Calculated properties

Calculations on a vacuum-separated HfO2 (100) slab containing 6 cation planes and constructed from the nonpolar orthorhombic structure (space group Pbcn) (indexed on a 4.9 × 5.7 × 5.2 Å cell, at +3% biaxial strain, bare) with one-shot HSE06 on r²SCAN+rVV10 orbitals and geometries (remark: this method missed its lab check; the k-mesh can miss a band edge) yield an ionisation energy (from the bulk band edge, mean of both faces) of 8.83 eV. Calculations on a slab model of the orthorhombic Pca21 Hf0.5Zr0.5O2 (100) surface (free-standing, 6 cation layers) (polar axis c, Hf and Zr in alternate planes, with 1 HF taken up on each face per 26 Å² cell) with HSE06 on r²SCAN+rVV10 geometries (remark: not checked against measurements; sensitive to the arrangement of H; the k-mesh can miss a band edge) yield an ionisation energy (polarization's positive face) of 8.57 eV, an ionisation energy (polarization's negative face) of 8.80 eV, an electron affinity (polarization's positive face) of 2.98 eV, an electron affinity (polarization's negative face) of 3.20 eV and a calculated band gap (counting any surface states) of 5.59 eV. Calculations on brookite TiO2(001) (Pbca, free-standing slab, 6 cation layers) (indexed on a 9.2 × 5.4 × 5.1 Å cell, with 1 NH3 taken up on each face per 50 Å² cell) with r²SCAN+rVV10 (remark: the same calculation in HSE06 missed its lab check; sensitive to the arrangement of H; the k-mesh can miss a band edge) yield an ionisation energy (from the bulk band edge, mean of both faces) of 6.39 eV. With r²SCAN+rVV10, we obtain for a (001) slab in vacuum with 6 cation layers cleaved from bulk θ-Al2O3 (space group C2/m) (indexed on a 11.8 × 2.9 × 5.6 Å cell, 2×1 cell, with 1 × (O replaced by 2 F) on each face per 34 Å² cell) (remark: the same calculation in HSE06 missed its lab check; the k-mesh can miss a band edge) an ionisation energy (from the bulk band edge, mean of both faces) of 8.59 eV.